Calculations on Pd(111)/Ag2BaSnSe4(010) with r²SCAN+rVV10 (remark: this method failed a lab check: work of separation) yield a work of separation of 1.83 J/m².
Calculations on Fm-3m ScN(100) on Fm-3m SrSe(100) with r²SCAN+rVV10 yield a work of separation of 0.504 J/m², a shortest distance across of 3.02 Å and an interface dipole of -0.207 eV.
With r²SCAN+rVV10, we obtain for Nd2O3(01-11)/Ge(111), fit 2 a work of separation of 1.61 J/m², a shortest distance across of 1.86 Å and an interface dipole of -2.22 eV.
Calculations on Fm-3m Ag(100) on Pnma BiCuS2(001) with r²SCAN+rVV10 (remark: this method failed a lab check: work of separation) yield a work of separation of 0.917 J/m².